SiOₓ glass (x = 1.5, simulated as Si44O66), reaction Si-O + HCl → Si-Cl + H-O of one molecule with one Si-O bond, at one 1.66 Å bond picked for a low transition state, with the attacked Si bonded to 3 O and 1 Si, and the leaving O to 2 Si at an angle of 121° to the bond, at the transition state by r2SCAN+rVV10 (remark: the glass is a bond-switching model; a higher saddle may lie on the way) → interatomic distance from the attacked Si center to the leaving-group O 2.75 Å, r(Si_attacked–Cl_molecule) 2.13 Å, Cl(molecule)–H(transferred) distance 2.48 Å, distance between the leaving O and the transferred H 0.97 Å
hydrogen-terminated silicon (100)-(2×1) with one hydrogen atom at each end of every dimer, band of the antisymmetric Si-C stretch of CH3 bonded to Si (mixed with the rock of CH3 bonded to Si; 2 modes per cell) at the reacting site after the step Si-H* + SiMe3(NMe2) → Si-SiMe3* + HNMe2, simulation cell of 1.2 nm² by rev-vdW-DF2 (remark: not checked against measurements; the product may have lower forms) → infrared intensity per cell for polarization perpendicular to the surface 0.7 km/mol